{"formula": "Sn₃Bi₄O₁₂", "sg": "I4/mmm, #139", "xc": "MACE-MPA-0+D3(BJ) (machine-learned potential)", "lowest q = 0 optical phonon frequency ν_opt (minus sign if imaginary) [cm⁻¹]": -136.2}
{"formula": "Ag4Bi", "sg": "C2/m", "xc": "PET-MAD-S 1.6 (machine-learned potential)", "lowest q = 0 optical phonon frequency ν_opt (minus sign if imaginary) [cm⁻¹]": 60.96}
{"formula": "Ti₂ZnTe₄", "sg": "C2/m, #12", "xc": "DFT (PBEsol)", "lowest q = 0 optical phonon frequency ν_opt (minus sign if imaginary) [cm⁻¹]": 60.29}
{"formula": "WV₄Ti", "sg": "F4̄3m, #216", "xc": "HSE06 hybrid DFT", "lowest q = 0 optical phonon frequency ν_opt (minus sign if imaginary) [cm⁻¹]": -70.56}
{"formula": "ZnHg₅S₄Te₂", "sg": "P3m1, #156", "xc": "PET-MAD-S 1.6+D3(BJ) (machine-learned potential)", "lowest q = 0 optical phonon frequency ν_opt (minus sign if imaginary) [cm⁻¹]": 14.56}
{"formula": "Cu₃V", "sg": "P6₃/mmc, #194", "xc": "PET-OMat-S (machine-learned potential)", "remark": "not the ground state", "lowest q = 0 optical phonon frequency ν_opt (minus sign if imaginary) [cm⁻¹]": 97.08}
{"formula": "Sn₄Ag₃Co₅Zr₄", "sg": "P4̄3m, #215", "xc": "DFT (PBEsol)", "lowest q = 0 optical phonon frequency ν_opt (minus sign if imaginary) [cm⁻¹]": 46.16}
{"formula": "MgSrSb", "sg": "I4/mmm, #139", "xc": "MACE-MPA-0 (machine-learned potential)", "lowest q = 0 optical phonon frequency ν_opt (minus sign if imaginary) [cm⁻¹]": 59.54}